Computed values

Y3HfNi8 [R3m], neutral Y vacancy (next to 12 Ni and 4 Y), 36-atom cell, from the pure elements by HSE (remark: doubtful: it includes the strain energy of another functional's geometry) → ΔE_f -0.97 eV
CoP₂W [P6₃/mmc, no. 194], (112̄0) slab, 8.2 Å thick film by PET-OMat-S (machine-learned potential) → surface energy per unit area 1.98 J m⁻²
Cu₂LaO₄Y [P3̄m1, no. 164] by vdW-DF3-opt2 → calculated bandgap 2.60 eV
LiNbO3-type ZnGeO3 [R3c], B substituting for Ge, 1 in 8 by r²SCAN → cell parameter a 4.978 Å, cell parameter along the c axis 13.36 Å, average of the 6 shortest interatomic distances from the doping site 2.121 Å, per-atom volume change ΔV/V_0 0.798 %
Ti5GeSi2 [Ama2] by optB88-vdW → D(E) averaged from about 0.4 eV below to about 0.4 eV above E_F 0.731 states/eV per atom
AlCoIrTi [F4̄3m, no. 216], Mn_Ir, substitution level 1/8 by r2SCAN+rVV10 (remark: doubtful: it includes the strain energy of another functional's geometry) → substitution energy 2.03 eV
As₂BiSb [R3m, no. 160], Sn_Sb, substitution level 1/7 by HSE06+D3(BJ) → D(E) averaged from about 0.4 eV below to about 0.4 eV above E_F 0.160 states/eV per atom
InMgPt₂ [I4/mmm, no. 139], (1 0 0) slab, 4.2 Å thick film by HISS → calculated bandgap 0.00 eV
potassium hexafluorophosphate [R3̄, no. 148], (112̄0) slab, 14.6 Å thick film by PBEsol+D3 (remark: doubtful: it includes the strain energy of another functional's geometry) → surface energy per unit area 0.20 J m⁻²
AuPd₄W [Pmmm, no. 47], Ni_Pd (next to 4 Au, 7 Pd and 1 W), substitution level 1/24 by GGA-PBEsol → substitution energy 0.42 eV
S₈TaVW₂ [P3m1, no. 156], Va_W (q = 0) (site 1 of 2), 36 atoms per supercell, pure elements as reference by rVV10 → ΔE_f 5.01 eV
ordered Cs₀.₅Rb₀.₅LiCdTe₂ [C222, no. 21] by MS-PBEl (remark: doubtful) → direction-averaged hole mass m_h (harmonic mean) 0.561 m_e
ordered KNa₀.₅Li₀.₅Te [P4̄m2, no. 115] by r²SCAN → cell volume per atom 32.7 Å3/atom
FePt₂Zr₅ [Pbam, no. 55] by GGA-PBEsol → ΔE_f -0.60 eV/atom
calcium metagermanate perovskite [Pnma, no. 62], Sc_Ca, substitution level 1/8 by HSE → calculated widest DOS gap near the Fermi level E_F 3.729 eV, calculated energy gap between occupied and unoccupied states 0.000 eV
ordered CdSe₀.₅Te₀.₅ [I4̄2d, no. 122], Bi_Te, substitution level 1/8 by HSE (remark: doubtful) → calculated widest DOS gap near the Fermi level E_F 0.596 eV, M_tot per cell 1 μ_B
Al₇Cr [Fm3̄m, no. 225], Cr_Al (q = 0) (next to 12 Al), 32 atoms per supercell by r²SCAN → D(E) averaged from about 0.4 eV below to about 0.4 eV above E_F 0.408 states/eV per atom, near-E_F spin polarization 6.58 %, largest local magnetic moment (spin contribution) 3.361 μ_B
GaRhSr [P4/nmm, no. 129], (1 0 1) slab, 7.5 Å thick film by HSE → D(E) averaged from about 0.2 eV below to about 0.2 eV above E_F 0.547 states/eV per atom
AgAsS [Pnma], (001) surface, 5.9 Å film by HSE (remark: doubtful: it includes the strain energy of another functional's geometry) → surface energy per unit area 0.77 J m⁻²
Cu₇Ge [Fm3̄m, no. 225], Bi_Ge, substitution level 1/4 by HSE (remark: doubtful) → D(E) averaged from about 0.4 eV below to about 0.4 eV above E_F 0.233 states/eV per atom
CaNb₆Sn₆ [P6/mmm, no. 191], Pb_Sn (site 2 of 3), substitution level 1/18 by rev-vdW-DF2 (remark: doubtful: it includes the strain energy of another functional's geometry) → substitution energy 0.60 eV
MnPd₈ [I4/mmm, no. 139] by GGA-PBEsol → elastic constant C13 169.8 GPa, elastic constant C33 236.6 GPa, elastic constant C44 95.70 GPa, largest local magnetic moment (spin contribution) 3.882 μ_B, Hill-averaged Poisson ratio 0.351, longitudinal wave speed c_L in a polycrystal 4.894 km/s
NbSi [P2₁3, no. 198] by GGA-PBEsol → D(E) averaged from about 0.4 eV below to about 0.4 eV above E_F 0.509 states/eV per atom
NbTa₄Ti₂ [P1̄, no. 2], (0 1 0) slab, 12.2 Å thick film by HSE12s (remark: doubtful: it includes the strain energy of another functional's geometry) → surface energy per unit area 2.65 J m⁻²